DFT results

VRh4 (#87) by DFT-r2SCAN (remark: without LO-TO splitting) -> maximum zone-center phonon frequency (no LO-TO splitting) 232 1/cm
Mo3Co3Al2 (#155), pressurized to 4 GPa by DFT-PBEsol (remark: without LO-TO splitting) -> maximum zone-center phonon frequency (no LO-TO splitting) 349 1/cm